Calculated properties

Task: estimate the r²SCAN result for an O atom (of a hydroxyl; neighbours In at 2.17 Å (which has 6 O), In at 2.17 Å (6 O); H at 0.973 Å; 0.97 Å from the defect) at interstitial H (charge +1; as a hydroxyl; nearest metals In at 2.4 Å, In at 2.6 Å, Ga at 2.9 Å, Ga at 3.0 Å and Zn at 3.2 Å) in a-InGaZnO4 (low density, 5.24 g/cc) (remark: such values missed their lab check; a learned potential made the glass).
Answer: quadrupole coupling C_Q of ¹⁷O -5.73 MHz and field-gradient asymmetry η 0.68